DFT results

We ran PBEsol ΔSCF on r2SCAN geometries on an O atom (bonded to 1 Si at 1.68 Å and 2 Hf at 2.06 to 2.17 Å; bonded to the added Si; 3.9 Å into the monoclinic HfO2(010) from the electrode's outer plane) at Si on Hf's site (3.2 Å into the monoclinic HfO2(010) from the electrode's outer plane) in a stack of m-HfO₂(010) clad between Pt(111) electrode layers (remark: atoms' shifts narrowly missed their lab check; one small model of the interface; atoms move off their sites; the oxide's binding energies are probably too high) and found that its O 1s BE (vs. EF, calibrated to one measured line) is 530.97 eV.

When As on Ga's site near the interface of Al2O3 on cation-terminated In0.5Ga0.5As(001) (9.3 Å into the In0.5Ga0.5As from interface 2, the lower cation-terminated (001) face of In0.5Ga0.5As against Al2O3, at a site bonded to 4 As) is calculated with HSE06 (remark: one site in one model; this method missed its lab check), the defect level above the In₀.₅Ga₀.₅As VBM for a change of charge from +2 to +1 with atoms frozen in the initial-state geometry is 0.33 eV, the structural relaxation energy after vertical charging, q = +2 to q = +1 is 0.19 eV, the defect level above the In₀.₅Ga₀.₅As VBM for a change of charge from +1 to +2 with atoms frozen in the initial-state geometry is -0.05 eV, the structural relaxation energy after vertical charging, q = +1 to q = +2 is 0.19 eV and the configuration-coordinate difference ΔQ between the +2 and +1 charge states is 2.2 amu^½ Å.

We ran r2SCAN+rVV10 on RuCp2 adsorbed on AlN(10-10), with one OH on each top Al and one H on each top N (not dissociated, surface concentration 1.08E14 cm-2) (remark: the surface is metastable, as it has a lower form) and found that its smallest interatomic distance between non-bonded adsorbate H and surface H atoms is 2.06 angstrom.

We ran r2SCAN with semicore states on an O atom (bonded to 2 In and 1 Ga at 1.81 to 2.22 Å) in non-crystalline In–Ga–Zn oxide with [In]:[Ga]:[Zn] = 3:2:1 (pristine, quenched model 3) (remark: such values missed their lab check; a learned potential made the glass; the sign means little, as η is near 1) and found that its ¹⁷O C_Q is 5.04 MHz.

When the 18 Ga atoms in non-crystalline In–Ga–Zn oxide with [In]:[Ga]:[Zn] = 2:1:1 (pristine, quenched model 8) is calculated with r2SCAN (remark: not checked against measurements; a learned potential made the glass), the initial-state σ(ΔEB) of Ga 1s across atoms is 0.28 eV, the initial-state min(EB) − ⟨EB⟩ for Ga 1s is -0.48 eV and the highest initial-state Ga 1s binding energy minus the mean for the same atoms is 0.43 eV.

We ran r2SCAN ΔSCF on r2SCAN+rVV10 geometries on a C atom (in C5H13InNO; bonded to 2 H, N and C) of the adsorbed product of the step O-InMe(dmp)* + H2O → O-In(OH)(dmp)* + CH4 (earlier: InMe2(dmp) binds at O-H and loses Me as CH4; dmp = 3-dimethylaminopropyl) on (0001) face of wurtzite-structure ZnO after hydroxylation, carrying 5.6 OH bridges per nm² (areal coverage of 0.92 per square nanometer) (remark: not checked against measurements; the slab has an unscreened polarization field; the product may have lower forms) and found that its core-level C 1s binding-energy shift (relative to C bonded to 2 H, N and C in gaseous InMe2(dmp)) is -1.88 eV, its initial-state part of the C 1s shift (relative to C bonded to 2 H, N and C in gaseous InMe2(dmp)) is -1.02 eV and its final-state (screening) part of the C 1s shift (relative to C bonded to 2 H, N and C in gaseous InMe2(dmp)) is -0.86 eV.

We ran HSE06 on r2SCAN geometries on Sn on In's site at the P core of the 30° Shockley partial in InP [F-43m] (Burgers vector 1/6⟨112⟩, line along ⟨110⟩, glide plane (111), core structure: glide set, with its core atoms paired along the line, one defect per 16.7 Å of line) (remark: the same calculation in r2SCAN missed its lab check in Si; only the best place tried, as it's hardly bound or is repelled; includes the potential of a charged line, which depends on the cell) and found that its Eb to the dislocation (q = +1, Eb > 0 attractive) is 0.02 eV.

When an adatom of Co on free-standing monolayer 1T-SnS2 is calculated with r2SCAN+rVV10+SOC (remark: at one charge the adatom has sunk in, nearly as a split interstitial; such values missed their lab check), the (+2/+1) defect level above the top of the valence band is -0.50 eV, the (+2/+1) defect level below the bottom of the conduction band is 2.46 eV and the ε(+2/+1) vs. vacuum is -7.61 eV.

When α-Ga2O3 (R-3c) with In on 1.56% of the Ga sites (6.5×10²⁰ cm⁻³) (periodic array of neutral dopants, at the undoped r2SCAN lattice, no spin-orbit coupling) is calculated with TASK on r2SCAN geometries (remark: not checked against measurements), the shift of the valence band maximum on doping, referenced to the host atomic cores is -0.001 eV, the unfolded spectral weight of the valence band maximum is 99 %, the indium character of the valence band edge is 1.0 %, the energy shift of the bottom of the conduction band on doping, with the cores of the host atoms lined up is 0.003 eV, the spectral weight PKm(k) of the conduction band edge state is 100 % and the In contribution to the conduction band minimum is 1.2 %.

We ran r2SCAN on a near-interface V_O–H complex for SiO₂ on strain-relaxed Si₀.₂₅Ge₀.₇₅(001) (distance from interface 1 into the amorphous SiO₂: 0.0 Å) (remark: one site in one model; the same calculation in HSE06 missed its lab check) and found that its ε(+1/-1) − E_VBM, Si₀.₂₅Ge₀.₇₅ is 0.10 eV.

When ZrN [Fm-3m] ([111] tensile test at a constant confining pressure of 8 GPa, other stresses relaxed, stress and strain measured from the hydrostatically compressed state) is calculated with r2SCAN (remark: past the first instability in r2SCAN), the lateral strain ε_lat normal to the plane containing the load axis and [1-10] at 37.5% longitudinal tensile strain is -5.1 %, the lateral strain ε_lat normal to the plane containing the load axis and [1-10] at 40% longitudinal tensile strain is -5.2 %, the lateral strain ε_lat normal to the plane containing the load axis and [1-10] at 42.5% longitudinal tensile strain is -5.5 %, the lateral strain ε_lat normal to the plane containing the load axis and [1-10] at 45% longitudinal tensile strain is -5.7 % and the lateral strain ε_lat normal to the plane containing the load axis and [1-10] at 47.5% longitudinal tensile strain is -6.2 %.

When an ordered monolayer of the sulfonic acid C18H38O3S (R-SO3H → RSO3* + ½ H2, R = octadecyl) on pristine (110) facet of W (Γ = 4.04 molecules nm⁻², 2/cell) is calculated with r2SCAN+rVV10 on rev-vdW-DF2 geometries (remark: not checked against measurements), the per-molecule reaction energy ΔEr (from the uncoated surface and gaseous reactant, ΔEr < 0 favorable) is -4.10 eV and the work function Φ of the uncoated substrate is 5.02 eV.

When the reaction HCOOH* → HCO* + OH* on Rh(111) precovered with 1.3 acac per nm² (1.57 nm² cell, acac: acetylacetonate) is calculated with rev-vdW-DF2 (remark: the barrier may be too high, as the path starts above the reactants' lowest state), the stretched C-O bond length in the TS geometry (bond breaking) is 2.02 angstrom, the transition-state imaginary-mode wavenumber with immobile slab atoms, sign dropped is 248 cm⁻¹, the net Bader charge on the adsorbate in the activated complex is -0.58 e and the E_ZPE(TS) − E_ZPE(IS) is -0.05 eV.

We ran PBEsol on a 5-atom Ti cluster on Ag(111) (unreacted with the surface) (remark: the same calculation in r2SCAN+rVV10 missed its lab check) and found that its energy of the heaped or upright form relative to the flat-lying form is -0.20 eV.

When the Sc_Si-Mg_Si complex in 4H-SiC (4H polytype, charge +1, spin 2, on the hexagonal site of Si and the quasi-cubic site of Si, about Cs symmetry, nucleus: C with 4 Si at 1.87 to 1.90 Å, 2.8 Å from the atom with the most spin, mean of 2 alike) is calculated with HSE06 (remark: the ground state is unsure), the isotropic ¹³C hyperfine coupling constant is 4.40 MHz, the ¹³C anisotropic hyperfine parameter b (A∥ = a + 2b) is 1.82 MHz, the Voronoi atomic spin population ρ is 0.068 electrons, the l = 0 projected spin population in the atom's PAW sphere is 0.004 electrons and the p-orbital spin population in the atom's PAW sphere is 0.040 electrons.

We ran PBEsol on r2SCAN geometries on Pt interstitial in a-WSi₂ (seeded in the largest open-volume sites and relaxed, site-averaged) (remark: not checked against measurements; a learned potential made the glass) and found that its solution energy relative to bulk Pt is -1.49 eV.

We ran HSE06+D3(BJ)//r2SCAN+rVV10 on a 4-atom Pd cluster on β-Si₃N₄(10-10) with 4.5 NH₂ and 4.5 NH per nm² (putative global minimum, unreacted with the surface) (remark: the same calculation in r2SCAN+rVV10 missed its lab check) and found that its cluster binding energy per atom with respect to atoms in vacuum (> 0 if bound) is 2.16 eV and its E_frag (2 + 2 atoms, fragments adsorbed) is 1.73 eV.

We ran r2SCAN ΔSCF on V_Sb in zinc-blende GaSb (charge +1, atom: Ga with 3 Sb at 2.60 to 2.61 Å, 3.2 Å from the defect) (remark: such values missed their lab check, which had only other elements; one k-point can split like atoms by about 0.3 eV) and found that its initial-state term of ΔEB(Ga 2p) (defective minus perfect crystal) is 0.68 eV.

We ran PBEsol ΔSCF on r2SCAN+rVV10 geometries on a C atom (bonded to O and 2 C, and to Pt of the surface) of intact adsorbed acetylacetone (enol) on bare Pt(111) (coverage 0.94 per nm²) (remark: not checked against measurements) and found that its core-level C 1s binding-energy shift (relative to C bonded to O and 2 C in gaseous Hacac, 1.25, 1.43 and 1.50 Å from its heavy neighbours, after adding the adsorbate-free surface's work function) is -1.56 eV.

When an O atom (in HO2; bonded to H and O; accepting an H bond from O, donating an H bond to N) of the adsorbed product of the step NH2* + H2O2 → OOH* + NH3 on amorphous Si2N2O with 1.7 NH2, 3.4 OH and 3.4 NH per nm² (coverage 0.85 per nm²) is calculated with r2SCAN on r2SCAN+rVV10 geometries (remark: one small patch, and a learned potential made the glass; the surface is metastable, as it has a lower form; the product may have lower forms), the ground-state QTAIM charge of O is -0.66 e.

We ran r2SCAN on Ti substituting for Al at the Σ5 (210)[001] symmetric tilt grain boundary in CsCl-type NiAl (5.45 solute atoms per nm²) and found that its d_min(Ti-Ni) is 2.46 angstrom, its shortest Ti–Ti interatomic distance is 2.86 angstrom, its d_min(Ti-Al) is 2.92 angstrom, its QTAIM (Bader) atomic charge of the Ti solute is 1.33 e and its segregation-induced normal expansion of the grain boundary, relative to the undecorated boundary is 0.00 angstrom.

When Mg on Zr's site next to interstitial H in monoclinic ZrO2 [P21/c] (charge 0, spin 1/2, about C1 symmetry, nucleus: Mg with 6 O at 2.05 to 2.35 Å and 1 H at 2.12 Å, part of the defect, 2.56 Å from the atom with the most spin) is calculated with PBEsol on HSE06 geometries (remark: this charge is never the stable one; the isotropic part lacks core polarization), the isotropic hyperfine constant a(²⁵Mg) is 1.27 MHz and the anisotropic ²⁵Mg hyperfine coupling constant b (A∥ = a + 2b) is -0.19 MHz.

We ran PBEsol on HSE06 geometries on the N_C-Ge_C complex in C [Fd-3m] (charge 0, spin 1/2, about Cs symmetry, nucleus: C with 4 C at 1.49 to 1.55 Å, 1.49 Å from the atom with the most spin, mean of 2 alike) and found that its isotropic ¹³C hyperfine coupling constant is -18.0 MHz, its ¹³C anisotropic hyperfine parameter b (A∥ = a + 2b) is 1.14 MHz and its Voronoi atomic spin population ρ is 0.006 electrons.

When La on Hf's site next to interstitial Li in monoclinic HfO2 [P21/c] (charge +2, spin 1, about C1 symmetry, nucleus: O with 1 O at 2.10 Å and 4 Hf at 2.17 to 2.49 Å, 4.81 Å from the atom with the most spin) is calculated with HSE06, the ¹⁷O HFC principal value Aii (lowest in magnitude) is 2.14 MHz, the ¹⁷O HFC principal value Aii (second largest in magnitude) is 2.58 MHz, the ¹⁷O A-tensor eigenvalue of largest magnitude is -112 MHz and the core-polarization contribution to the ¹⁷O isotropic hyperfine coupling constant is 32.7 MHz.

We ran r2SCAN on antipolar orthorhombic (Pbca) HfO2 with Al on 6.25% of the cation sites and Mo on 3.12% of the cation sites (stress-free, one quasi-random Hf29Al2MoO64 cell) (remark: not checked against measurements) and found that its pseudocubic lattice parameter, shortest axis is 4.977 angstrom, its intermediate pseudo-cubic cell parameter is 5.046 angstrom and its max(apc, bpc, cpc) is 5.200 angstrom.

We ran r2SCAN on CdS [F-43m] ([111] tensile deformation with full transverse and shear relaxation) and found that its lowest phonon frequency at 15% tensile strain (small-supercell wavevectors, translational modes excluded, negative if imaginary) is 1.16 THz.

We ran LAK on r2SCAN geometries on a Ga atom (bonded to 4 O; 3.00 Å from the defect) at an O vacancy holding one H (charge -1; as H on metal; the missing O was bonded to 3 Ga; nearest metals Ga at 1.9 Å, Ga at 1.9 Å, Ga at 2.0 Å, Ga at 2.6 Å and Ga at 3.2 Å) in a-Ga₂O₃ (remark: such values missed their lab check; a learned potential made the glass; metals trap two of the electrons) and found that its C_Q (e²qQ/h) of ⁷¹Ga is 18.6 MHz.

When a Ga atom (bonded to 5 O; 3.91 Å from the defect) at an O vacancy with one H 2.0 Å away (charge -1; as H on metal; the missing O was bonded to 1 In and 2 Ga; the metals nearest to the vacant site are In at 1.5 Å, Ga at 2.0 Å, Ga at 2.6 Å, Zn at 3.3 Å and Ga at 3.4 Å) in non-crystalline In–Ga–Zn oxide with [In]:[Ga]:[Zn] = 2:3:1 is calculated with r2SCAN (remark: such values missed their lab check; a learned potential made the glass; it may ionize in a larger cell; metals trap two of the electrons, and in HSE06 such forms are almost never as stable as charge +1), the C_Q (e²qQ/h) of ⁷¹Ga is 17.3 MHz and the electric field gradient asymmetry parameter is 0.27.

We ran RPBE//r2SCAN+rVV10 on the reaction GeH3CH3(g) → GeH2CH3* + H* (dissociative adsorption; GeH2CH3 goes to the Ge rest atom and H to the Ge adatom) at an adatom and the nearest rest atom (bare Ge and bare Ge) on unpassivated Ge(111)-2×2 surface with germanium adatoms (1.66 nm² supercell) (remark: r2SCAN+rVV10 missed its lab check on barriers; a lower path may exist) and found that its Ea from the adsorbed state is 1.01 eV, its transition-state energy relative to the separated reactants is 1.19 eV, its reverse activation barrier Ea(rev) is 1.49 eV and its energetic span of the reaction path (largest rise from any state to a later one) is 1.19 eV.

We ran r2SCAN+rVV10 on the band of the O-H stretch of hydrogen-bonded OH bonded to La and Si (the lower in wavenumber of 2 such; one mode per cell) at the reacting site before the step La-O-H* + Hf(NMe2)4 → La-O-Hf(NMe2)3* + HNMe2 (earlier: LaCp3 binds at O-H and loses Cp as CpH, then H2O replaces the grafted group's Cp with OH, releasing CpH (twice)) on alpha-cristobalite SiO₂ (101) surface carrying 4.9 × 10¹⁴ single silanols/cm² (1.6 nm² surface cell) (remark: not checked against measurements; other bonds also changed, which the equation doesn't show) and found that its IR intensity per cell with the field normal to the surface is 360 km/mol.

We ran RPBE//r2SCAN+rVV10 on the reaction Ga* + 3 F* + SiH4(g) → Ga vacancy + GaHF2(g) + SiH3F(g) at a top Ga atom (originally bonded to 5 F) on fivefold-coordinated site on GaF₃(01-12) (2.01 nm² supercell) (remark: r2SCAN+rVV10 missed its lab check on which materials etch) and found that its total reaction energy per atom removed is 1.53 eV.

When atomic O adsorbed on Mo(110) precovered with 1.1 PhMe per nm² (supercell area of 1.75 nm²) is calculated with rev-vdW-DF2, the d_min(O–Mo), adsorbate O to surface Mo is 2.05 angstrom.